DFT results

pentamolybdenum trisilicide (I4/mcm), 0.2 at.% excess Si
functional: RPBE + dilute-defect thermodynamics
remark: the same calculation in r2SCAN missed its lab check on diffusion in compounds
effective activation energy at 300 °C of diffusion by the Mo vacancy, formation plus migration (along c): 2.36 eV
effective activation energy at 300 °C of diffusion by the Si vacancy, formation plus migration (along c): 3.16 eV
effective activation energy at 300 °C of diffusion by the Mo antisite-vacancy pair, formation plus migration (along c): 8.31 eV
effective activation energy at 300 °C of diffusion by the Si antisite-vacancy pair, formation plus migration (along c): 2.91 eV
effective activation energy at 300 °C of diffusion by the Mo interstitial, formation plus migration (along c): 7.14 eV
effective activation energy at 300 °C of diffusion by the Si interstitial, formation plus migration (along c): 3.87 eV